Simulation summary

compound; symmetry; theory; remark; alloy formation enthalpy from the Cm parent compounds Sn3Ge3Si4 and Pb3Ge3Si4 [meV/atom]
SnPb5Ge6Si8; Pm; HSE06; doubtful: it includes the strain energy of another functional's geometry; 0.406